With r2SCAN, we obtain for Cs2SeI4 (space group I4/mmm) (under biaxial strain of -2.4% in the (001) plane) (remark: without LO-TO splitting) a top optical phonon of 141 cm-1.